First-principles data

6-cation-layer unsupported (101) slab of anatase TiO₂ (space group I41/amd), p(2×1), clean surfaces, 2 Lu on Ti sites plus 1 O vacancy per 39 Å², dopants one cation layer below the surface by r2SCAN+rVV10 (remark: not checked against measurements) → ⟨ECoN⟩ of Lu 5.45, ⟨d_bond⟩ of Lu 2.191 Å, mean Lu Bader charge 2.15 e, shortest Lu–Lu distance 3.36 Å, distance from the O vacancy to the nearest Lu atom 0.85 Å, change in bond vectors far from the dopant atoms (mean) 0.04 Å
a free-standing (001) film of 6 cation layers cut from polar orthorhombic (Pca21) HfO2, polar axis c, 1×2 cell, with 2 × (OH⁻ added on the positive face and H⁺ added on the negative face), doped with 2 Lu for Hf and 1 O vacancy per 52 Å² cell, dopants in the outermost cation layer at the polarization's negative face by r2SCAN+rVV10 (remark: not checked against measurements) → ⟨ECoN⟩ of Lu 5.4